DFT results

r2SCAN with independent particles and HSE06's gap, at long wavelengths predicts that calcium squarate (C2/m) (gap: HSE06, wavelength: 589, thickness: 500) has an independent-particle refractive index in the long-wavelength limit of 1.81 and a long-wavelength birefringence in the independent-particle approximation of 0.500.
r2SCAN+rVV10 gives AgSr2LiAs2 (P-6m2) an average volume per atom of 24 Å3/atom.
HSE06 gives CrAcO3 (Pm-3m) a theoretical E_g (direct) of 4.53 eV.
HSE06 predicts that InGaAl2N4 (Pm) has a theoretical E_g (direct) of 3.15 eV, a mass per unit volume of 5.19 g cm⁻³ and an E_hull (compound itself excluded from the hull) of 71 meV per atom.
r²SCAN predicts that BiIrAs (P21/c) has a ΔE_f of -0.3 eV atom⁻¹.
r2SCAN+rVV10 gives CaPt3O6 (Cmmm) an average volume per atom of 12 Å3/atom.
r2SCAN+rVV10, from the optical spectrum gives Ga4Ni3Na6K2 (P-3m1) a conduction-electron plasma energy of 4.20 eV.
r2SCAN+rVV10 predicts that AuI2Cl (I4/mcm) (spin-restricted) has a mass per unit volume of 5.74 g cm⁻³ and an E_coh of 2.16 eV atom⁻¹.
r2SCAN+rVV10 predicts that ZrTl4S4 (P-1) has a lowest optical phonon frequency ω_opt(Γ) of 21 cm⁻¹, a highest optical phonon frequency for q → 0 including the nonanalytic term of 322 cm⁻¹ and a Pekar factor 1/ε_∞ − 1/ε_0 of 0.0723.
r2SCAN+rVV10 gives InKIBr3 (Pm) an average volume per atom of 38 Å3/atom.
r²SCAN predicts that TlLiCs2F6 (Fm-3m) has an average volume per atom of 17 Å3/atom.
LDA predicts that Pd2Sr2GeP (P-6m2) (compare: mixture) has a theoretical LDA band gap of 0.00 eV.
phonons alone in r2SCAN, at 300 K gives BiSnZn2Ba (P4/nmm) a mean free path of conduction electrons at room temperature with the r2SCAN meta-GGA of 8.2 nm.
the Bethe-Salpeter equation (on r2SCAN's bands) predicts that SrCaNF (F-43m) (gap: G0W0) has a BSE binding energy of the lowest singlet exciton of 0.389 eV, an energy difference ΔE between the lowest bright exciton and the lowest singlet state of 51 meV, an offset above S_1 of the lowest singlet exciton that is not optically dark of 51 meV, a total oscillator strength of the lowest bright exciton of 0.85 per nm³, a polarization-maximized oscillator strength of the lowest bright excitonic transition of 0.9 per nm³ and an energy of the lowest singlet exciton relative to the lowest triplet of 16.5 meV.
r²SCAN predicts that OsW (Pnma) has a ΔE_f of 0.1 eV atom⁻¹.
r2SCAN+rVV10 predicts that Ba2NbSbO6 (R3) has a mass per unit volume of 6.10 g cm⁻³ and an E_coh of 5.85 eV atom⁻¹.
r2SCAN+rVV10 predicts that AlAuS2 (R-3m) has a ΔE_f of -0.8 eV atom⁻¹.
r²SCAN predicts that Sn2MgCaO6 (R3) has a mass per unit volume of 5.51 g cm⁻³, an E_hull (compound itself excluded from the hull) of 47 meV per atom and an E_coh of 5.07 eV atom⁻¹.
r²SCAN predicts that VSiN3 (Cc) has an average volume per atom of 14 Å3/atom.
r²SCAN predicts that Sn2Mg2Na (P-3m1) has an average volume per atom of 27 Å3/atom.
r2SCAN, for the best-conducting or the mean polarisation predicts that Ga6Cu2Ag2O9 (P21/m) (wavelength: 808, thickness: 10) has a lowest plasmon energy for the most conductive or the average polarisation of 2.16 eV.
r²SCAN predicts that Sn2TlRh3 (P6/mmm) has a ΔE_f of -0.4 eV atom⁻¹.
r²SCAN predicts that FeMoV (I4mm) has a ΔE_f of 0.1 eV atom⁻¹.
r2SCAN+rVV10 gives Ti2Na2Sb2O (I4/mmm) a highest magnetic moment on any atom of 0.56 μB, a saturation magnetic polarisation J_s of 0.00 T, a magnitude of the spin polarisation of the Fermi-level density of states of 0.0 % and a magnetic energy difference ΔE = E_other − E_FM (lowest-energy other order) of -28.2 meV per magnetic atom.
optB88-vdW gives TlNbTe2 (P-6m2) a mass per unit volume of 7.50 g cm⁻³ and a density of states at the Fermi level of 0.69 per eV per atom.
r²SCAN gives BiCsBr2F2 (P4/mmm) a mass per unit volume of 4.55 g cm⁻³ and an E_hull (compound itself excluded from the hull) of 60 meV per atom.
r²SCAN predicts that KIrPbH6 (P4/nmm) has a mass per unit volume of 6.27 g cm⁻³ and an E_coh of 3.00 eV atom⁻¹.
HSE06 predicts that Nb2SrO4 (Pbcm) has a theoretical band gap of 1.9 eV.
r²SCAN gives nickel diphosphide (R-3) a static dielectric constant κ of 28.
isotropic Eliashberg theory in r2SCAN gives HgAu4Na (F-43m) an isotropic Eliashberg T_c (r2SCAN) of 0.4 K.
the free ion's multiplets gives Ca2YbIn2H2 (I4/mmm) a 300 K effective moment of the f-block ion in the free-ion limit of 0.00 μB.
r2SCAN+rVV10 gives Al2SeS4 (I4/m) a theoretical band gap of 2.2 eV.